Computed values

Formula  Space group  Method  Shortest interatomic distance [Å]
GST  Cm  PBEsol  2.755